{"formula": "SrNi2Ag3", "sg": "No. 191", "case": "biaxial ε∥ = -0.5%, (0001) plane", "xc": "PBEsol", "strain energy [meV atom⁻¹]": 0.445, "mean in-plane stress (negative in compression) [GPa]": -0.821}
{"formula": "TiSiC2", "sg": "No. 156", "case": "biaxial ε∥ = -0.8%, (0001) plane", "xc": "PBEsol", "strain energy [meV atom⁻¹]": 1.891, "mean in-plane stress (negative in compression) [GPa]": -3.071}
{"formula": "WReS4", "case": "two-dimensional structure, ε = +2% along the shortest lattice translation, zero transverse strain", "xc": "MACE-MPA-0 (machine-learned potential)", "strain energy [meV atom⁻¹]": 4.662, "σ2D (uniaxial, tensile positive) [N/m]": 2.446}
{"formula": "ZrSnHf2Si4O16", "sg": "Immm", "case": "-3.6% biaxial strain in the (001) plane, other dimensions held", "xc": "PET-MAD-S 1.6 (machine-learned potential)", "strain energy [meV atom⁻¹]": 52.37, "mean in-plane stress (negative in compression) [GPa]": -25.30}
{"formula": "ZnCu2", "sg": "I4/mmm", "case": "+1% biaxial strain in the (001) plane", "xc": "PET-MAD-S 1.6 (machine-learned potential)", "strain energy [meV atom⁻¹]": 0.439, "mean in-plane stress (negative in compression) [GPa]": 0.625}
{"formula": "Sn2SeTe", "sg": "No. 8", "case": "uniaxial ε_[001] = +1.5%, ε⊥ = 0", "xc": "MACE-MPA-0 (machine-learned potential)", "strain energy [meV atom⁻¹]": 1.115, "axial stress under uniaxial loading (tensile positive) [GPa]": 0.772}
{"formula": "pyrite-type MgTe2", "case": "biaxial ε∥ = -0.75%, (111) plane", "xc": "LDA", "strain energy [meV atom⁻¹]": 0.853, "mean in-plane stress (negative in compression) [GPa]": -0.662}
{"formula": "In4P3As", "sg": "No. 38", "case": "uniaxial strain ε = -1% along [001]", "xc": "PBEsol", "strain energy [meV atom⁻¹]": 0.444, "axial stress under uniaxial loading (tensile positive) [GPa]": -0.532}